Calculated properties

We ran DFT-r2SCAN on intermetallic ScZrGa [I4mm, #107] and found that its interband ε2 at 3 eV is 16 and its interband ε2 at 5 eV is 8.3.